Calculated properties

| Crystal | Symmetry | Case | Theory | Remark | Result | experiment |
|---|---|---|---|---|---|---|
| defect chalcopyrite ZnGa2S4 | - | ε_biax = +1% in the (001) plane | r2SCAN | - | unit-cell parameter a 5.360 Å; c lattice constant 10.29 Å; ρ_calc 3.742 g/cc; avg. NN distance rNN 2.294 Å; shortest Ga–X distance (X in the first shell) 2.284 Å; maximum first-shell bond length around gallium 2.292 Å | unstrained ZnGa2S4 (defect chalcopyrite, I-4): density 3.8 g/cm³ (structure assignment uncertain); unstrained ZnGa2S4 (thiogallate, I-4): a = 5.274, c = 10.44 Å |
| SnSi2O6 | C222, orthorhombic | - | rigid-ion Morse (force field) | - | mean atomic volume 17 Å³/atom | - |
| Ta5FeB4 | P-3m1 | - | PBE | - | heat of formation -0.4 eV per atom | - |
| chalcopyrite CdGeAs2 | I-42d, tetragonal | - | r2SCAN | - | mean atomic volume 25 Å³/atom | - |
| CuAlTe2 | R-3m, rhombohedral | - | PBE | - | mean atomic volume 23 Å³/atom | - |
| Si4GeC3 | P-43m, cubic | - | WC | doubtful | N(E) within ~0.2 eV of EF 0.114 states/eV per atom | - |
| Ru3RhCo2Al6 | Cmmm, orthorhombic | ε_biax = -0.8% in the (001) plane | PET-OMat-S (machine-learned potential) | - | strain energy 1.778 meV per atom; avg. in-plane stress (+ = tension) -2.776 GPa | - |
| VTaO4 | Cmmm, orthorhombic | - | LDA | - | magnetic moment per atom 0.3 μB/atom | - |